DFT results

[rev-vdW-DF2] MoSeS (P3̄m1), under biaxial strain of -0.8% in the (0001) plane (remark: doubtful): electron effective mass = 0.67 m_e
[vdW-DF] BiScLi₂S₄ (C2/m) (remark: doubtful): electron effective mass = 1.23 m_e